Computed values

Formula & Symmetry & Method & net magnetization [μ_B/atom] \\
\hline
LaMnO$_3$ & Pnma, orthorhombic & DFT-r2SCAN & 0.80 \\
Ca$_2$TiGeO$_6$ & P4/m, tetragonal & DFT-HSE06 & 0.00 \\
C49 ZrSi$_2$ & - & DFT-PBE & 0.00 \\
Li$_3$Mn$_2$GeP & P4mm, tetragonal & DFT-r2SCAN & 0.00 \\
AuPS$_4$ & P4$_2$/mcm, tetragonal & DFT-r2SCAN & 0.00 \\
LaAlGe & I4$_1$md, tetragonal & DFT-PBEsol & 0.00 \\
NaLaTc$_2$O$_6$ & R$\bar{3}$, rhombohedral & r2SCAN+rVV10 & 0.00 \\
TiGa & Cmcm & DFT-PBEsol & 0.00 \\
CoO & P63/mmc & r2SCAN+U+rVV10 & 0.00 \\
AgRuF$_8$ & P4/nmm, tetragonal & DFT-PBE & 0.22 \\
SrPt2 & P6/mmm & DFT-PBE & 0.00 \\
Cs$_2$BeSiO$_4$ & Cmc2$_1$, orthorhombic & r2SCAN+rVV10 & 0.00 \\
Pb$_2$HgO$_2$I$_2$ & C2/m, monoclinic & DFT-r2SCAN & 0.00 \\
NaAg$_3$S$_2$ & C2/m, monoclinic & r2SCAN+rVV10 & 0.00 \\
KVBr$_2$F$_2$ & P4/mmm, tetragonal & r2SCAN+U+rVV10 & 0.00 \\
La2Co2Ni2P3 & I-4m2 & DFT-r2SCAN & 0.00 \\